Calculated properties

Task: estimate the DFT (PBEsol) result for Rh2CuAl2 (P3m1).
Answer: softest optical mode frequency at q = 0 (negative if unstable) 144.6 1/cm, phonon-limited basal-plane resistivity at 300 K 19.60 μΩ-cm, phonon resistivity ρph parallel to c at T = 300 K 36.84 μΩ-cm, e-ph coupling constant 0.357 and electron MFP at 300 K 7.088 nm

Q: What does DFT (r2SCAN) give for Li2ZrO3 (lithium zirconium oxide) (C2/c, monoclinic) (remark: without LO-TO splitting)?
A: The highest optical phonon frequency at Γ is 683 1/cm.

Q: What does r2SCAN+D3(BJ)+SOC give for TiReS3Se (P3m1, trigonal)?
A: The N(E) within ~0.2 eV of EF is 0.526 states/eV per atom, the largest atomic spin magnetic moment is 0.497 Bohr magnetons and the maximum absolute local orbital moment is 0.139 Bohr magnetons.

Q: What does optB88-vdW give for ScInSe2O6F2 (Pm, monoclinic)?
A: The electron effective mass m* is 0.88 m0.

Task: estimate the DFT (PBEsol) result for Ba3ZnO (Pm-3m).
Answer: compression modulus 33 GPa

Task: estimate the DFT (r2SCAN) result for TaW7 (P4/mmm).
Answer: atomic volume 16.1 Å³ per atom

Task: estimate the DFT (r2SCAN) result for BeCdHgTe3 (beryllium cadmium mercury telluride) (P3m1, trigonal).
Answer: E_form -0.33 eV atom⁻¹

Task: estimate the PET-OMat-S (machine-learned potential) result for InGa2PSb2 (P3m1) (at 4 GPa).
Answer: atomic volume 26.9 Å³ per atom

Task: estimate the MACE-MPA-0 (machine-learned potential) result for Y2SbSe (P4/mmm, tetragonal) (remark: without LO-TO splitting).
Answer: highest optical phonon frequency at Γ 178 1/cm

Q: What does MACE-MPA-0 (machine-learned potential) give for Ca2AsI (R3m, rhombohedral)?
A: The E_form is -1.43 eV atom⁻¹.

Q: What does PET-OMat-S (machine-learned potential) give for In3B3As4Sb2 (P3m1, trigonal) (remark: without LO-TO splitting)?
A: The highest optical phonon frequency at Γ is 585 1/cm.

Task: estimate the r2SCAN+rVV10 result for Ca3GaO (calcium gallium oxide) (Pm-3m, cubic) (biaxially strained by +0.8% in the (001) plane) (remark: doubtful: the k-mesh, or the interpolation on it, may be too coarse).
Answer: E(ε) − E(0) 0.706 meV atom⁻¹ and mean in-plane normal stress in the tension-positive convention 0.754 GPa

In the lab, unstrained KH (cubic, Fm-3m) shows a refractive index of 1.453 (at 589 nm).
Q: What does r2SCAN+D4 give for CsCl-type KH (Pm-3m, cubic) (biaxially strained by +2.4% in the (001) plane)?
A: The softest optical mode frequency at q = 0 (negative if unstable) is 399.9 1/cm, the orientationally averaged electronic relative permittivity εr,∞ is 2.870, the orientationally averaged refractive index in the long-wavelength limit is 1.694 and the birefringence (ne − no) is -0.007.

Q: What does rev-vdW-DF2 give for ordered Ge0.8Si0.2 (R3m, rhombohedral) (remark: doubtful: it includes the strain energy of another functional's geometry)?
A: The E_form is 0.03 eV atom⁻¹.

Q: What does DFT (r2SCAN) give for BeZn4Se4Te (Imm2, orthorhombic)?
A: The atomic volume is 22.7 Å³ per atom.

Task: estimate the PET-MAD-S 1.6+D3(BJ) (machine-learned potential) result for RuO4 (I-42m) (at 6 GPa).
Answer: atomic volume 12.3 Å³ per atom